TaNb₃CN in No. 8; PBEsol; average DOS within approximately ±0.2 eV of the Fermi level 0.626 states/eV per atom; Drude ħω_p (rms average over x, y and z) 4.594 eV; orientation-averaged ρλ product 10.39 10⁻¹⁶ Ω m²
AlN in F-43m; PBEsol; Hill-averaged Poisson ratio 0.253; v_L (polycrystal) 10.56 km s⁻¹; isotropic aggregate V_S 6.072 km s⁻¹; Debye temperature from elastic constants 917.2 K; vs expt.: AlN (P63mc): Poisson's ratio = 0.237 (ceramic), longitudinal speed of sound = 10.4 km/s, transverse speed of sound = 6280 m/s (ceramic); AlN (wurtzite, P63mc): Debye temperature = 962 K (for T < 300 K)
BaSr in No. 65; MACE-MPA-0 (machine-learned potential) (remark: without LO-TO splitting); highest Γ-point phonon frequency 82 1/cm
KNbO₃ in No. 99, uniaxial [001] strain of +1%; PBEsol; lowest ω_opt(Γ) (< 0 if imaginary) -84.88 1/cm; mean clamped-ion dielectric constant 5.629; long-wavelength index of refraction (isotropic average) 2.373; extraordinary minus ordinary refractive index -0.257; vs expt.: unstrained KNbO3 (Amm2): electronic permittivity = 4.69, refractive index = 2.3; unstrained KNbO3 (orthorhombic, Amm2): size of the birefringence = 0.1323 (single crystal, at 1064 nm)
InGa₄P₄Sb in No. 160, at the lattice parameters of InGa₄As₄Sb; PBEsol; calculated E_gap 0.00 eV
Ti₂PtNiGe₂ in No. 160, uniaxial [0001] strain of -1%; DD-r2SCANH; calculated direct band gap 1.592 eV
Sr₂InO₃F in No. 129; HISS; Debye temperature from elastic constants 334.6 K
KBO₂ in No. 122; RPA@r2SCAN; E_form -2.29 eV per atom; vs expt.: KBO2 (R-3c): formation enthalpy = -981.6 kJ/mol (298.15 K)
ZnCdTe2 in Pmc21; r²SCAN; cell volume per atom 31.8 Å3/atom
BaSiN₂ in No. 122, +2.4% (110) biaxial strain, out-of-plane dimension fixed; SOGGA11; lowest ω_opt(Γ) (< 0 if imaginary) 63.00 1/cm; mean clamped-ion dielectric constant 5.948; long-wavelength index of refraction (isotropic average) 2.439
NbPtZn in No. 63; HSE06 (remark: doubtful: it relaxed to a cell whose proportions differ from the given one's by over 8%); calculated E_gap 0.00 eV
In₃Al₂N₂As₃ in No. 160; MACE-MPA-0 (machine-learned potential); cell volume per atom 21.3 Å3/atom
GaAlPN in No. 156; PET-OMat-S (machine-learned potential); G_VRH 52.71 GPa; isotropic Young's modulus in the Voigt–Reuss–Hill (VRH) scheme 134.2 GPa; single-crystal elastic constant C11 163.8 GPa; single-crystal elastic constant C12 54.74 GPa; single-crystal elastic constant C13 56.04 GPa; single-crystal elastic constant C33 238.8 GPa
anti-rutile Ti₂N, uniaxial [110] strain of -0.75%; BLYP; average DOS within approximately ±0.2 eV of the Fermi level 0.503 states/eV per atom
YScPt2Sb2 in P-4m2; PET-OMAD-S (machine-learned potential); bulk modulus 111 GPa
HfZrNiGa3 in R3m; HSE06; calculated E_gap 0.00 eV